compound; symmetry; system; theory; remark; surface energy per unit area [J/m^2]
Ta₅Au; Cmmm, No. 65; (100) surface plane, d_slab = 3.4 Å; HISS; doubtful: it includes the strain energy of another functional's geometry; 2.8
BaSrPd₂P₂; P3̄m1, No. 164; (112̄0) surface plane, d_slab = 4.1 Å; HISS; doubtful: it includes the strain energy of another functional's geometry; 0.8